DFT results

reaction CF3CH=CF2(g) + e⁻ → CF2CHCF2⁻(g) + F(g), parent molecule: 1,1,3,3,3-pentafluoropropene
functional: CCSD(T)//ωB97X-D3(BJ)
remark: not checked against measurements
thermochemical threshold at 0 K: 4.05 eV

gas-phase dissociative electron attachment e⁻ + CuH(acac) → Cu(acac)⁻ + H, acac: acetylacetonato
functional: PBE0-D3(BJ)//ωB97X-D3(BJ)
remark: not checked against measurements; the double hybrid and the other functionals disagree
thermochemical threshold at 0 K: 1.53 eV

electron-induced dipolar dissociation of gaseous FeH(CO)3 into H⁻ and Fe(CO)3⁺
functional: r²SCAN-D4//ωB97X-D3(BJ)
remark: not checked against measurements
thermochemical threshold at 0 K: 9.75 eV

electron-induced cleavage of a free Ta(SiH3)F4 molecule into neutral TaF4, the SiH3⁺ fragment ion and 2 outgoing electrons
functional: B2GP-PLYP-D3(BJ)//ωB97X-D3(BJ)
remark: not checked against measurements
thermochemical threshold at 0 K: 10.40 eV

gas-phase dissociative electron attachment e⁻ + CH2=C=CH2 → CH2C≡CH + H⁻, parent molecule: allene
functional: PBE0-D3(BJ)//ωB97X-D3(BJ)
remark: not checked against measurements
thermochemical threshold at 0 K: 3.18 eV

dissociative ionization of gas-phase RuFCl2 by electron impact to give RuFCl⁺ + Cl + 2e⁻
functional: CCSD(T)//ωB97X-D3(BJ)
remark: not checked against measurements
thermochemical threshold at 0 K: 12.48 eV

gas-phase dissociative ionization e⁻ + GaBr3(PMe3) → GaBr3 + PMe3⁺ + 2 e⁻
functional: PBE0-D3(BJ)//ωB97X-D3(BJ)
remark: not checked against measurements
thermochemical threshold at 0 K: 9.21 eV

dissociative electron capture by gaseous Rh(O)H2 to give Rh(O)H⁻ and atomic hydrogen
functional: CCSD(T)//ωB97X-D3(BJ)
remark: not checked against measurements; some of this molecule's thresholds have a large triples correction; a ground state's spin is unsure
thermochemical threshold at 0 K: 0.63 eV

the gas-phase dissociative electron attachment e⁻ + YCl2(OiPr) → YCl(OiPr) + Cl⁻
functional: B2GP-PLYP-D3(BJ)//ωB97X-D3(BJ)
remark: not checked against measurements
thermochemical threshold at 0 K: 1.73 eV

dissociative ionization of gas-phase ZrI3 by electron impact to give ZrI2⁺ + I + 2e⁻
functional: r²SCAN-D4//ωB97X-D3(BJ)
remark: not checked against measurements; includes a large, rough spin-orbit shift
thermochemical threshold at 0 K: 10.70 eV

gas-phase ion-pair formation e⁻ + MoCp2Cl → MoCpCl⁺ + Cp⁻ + e⁻
functional: B2GP-PLYP-D3(BJ)//ωB97X-D3(BJ)
remark: not checked against measurements
thermochemical threshold at 0 K: 8.60 eV

electron-attachment-induced cleavage of vapor-phase VI4 into neutral VI3 and the atomic iodine anion
functional: r²SCAN-D4//ωB97X-D3(BJ)
remark: not checked against measurements
thermochemical threshold at 0 K: -0.88 eV

fragmentation of an isolated TiCl4(AsH3) molecule into TiCl4⁻ and AsH3 upon electron attachment
functional: PBE0-D3(BJ)//ωB97X-D3(BJ)
remark: not checked against measurements
thermochemical threshold at 0 K: -2.72 eV

the gas-phase ion-pair formation e⁻ + SbCl2I → SbClI⁺ + Cl⁻ + e⁻
functional: PBE0-D3(BJ)//ωB97X-D3(BJ)
remark: not checked against measurements
thermochemical threshold at 0 K: 7.79 eV

the gas-phase dissociative electron attachment e⁻ + In(allyl)Me2 → In(allyl)Me + CH3⁻
functional: B2GP-PLYP-D3(BJ)//ωB97X-D3(BJ)
remark: not checked against measurements
thermochemical threshold at 0 K: 2.62 eV

the gas-phase ion-pair formation e⁻ + NEt3 → CH3CH2N(CH2)CH2CH3⁺ + CH3⁻ + e⁻, parent molecule: triethylamine
functional: B2GP-PLYP-D3(BJ)//ωB97X-D3(BJ)
remark: not checked against measurements
thermochemical threshold at 0 K: 8.53 eV